{"formula": "TaNi5Be2(112)", "sg": "P4/mmm", "xc": "PET-MAD, on structures that it relaxed and DFT didn't", "remark": "on (112), nearest to Ni", "Ea(N2(g) dissociative adsorption, MLIP//MLIP) [eV]": 0.28, "activation energy for N2* dissociation (ML potential energies and geometries) [eV]": 0.72, "N2 dissociation TS energy from a machine-learning potential on structures it optimized [eV]": 0.28, "MLIP energy of adjacent coadsorbed N2 fragments (MLIP-relaxed structures) [eV]": -0.36}